First-principles data

Crystal, Space group, System, Method, Result, experiment
orthorhombic tridymite (SiO2), C2221, +0.8% uniaxial strain along [100], r²SCAN, computed band gap 6.31 eV, "unstrained SiO2 (hexagonal, P3121): band gap = 8.9 eV (direct)"
Li2CdSiSe2Te2, Fmm2, -, r²SCAN, lowest optical phonon at the zone centre (negative if imaginary) 44.46 cm⁻¹, -
hexagonal Ga2S3, -, -1% equibiaxial strain in (11-20), GGA-PBEsol, static dielectric constant 10.4, "unstrained Ga2S3 (γ, F-43m): static permittivity = 7.5 (298 K, infrared reflectivity)"
monoclinic ordered MgS0.25Se0.25Te0.5, "Cm, No. 8", -, SevenNet-0 (machine-learned potential), shear modulus (Hill average) 15.48 GPa; Young's modulus (Hill average) 41.08 GPa; Poisson's ratio (Hill average) 0.327; longitudinal speed of sound in a polycrystal 4.285 km/s; transverse speed of sound in a polycrystal 2.174 km/s; elastic Debye temperature 235.1 K, -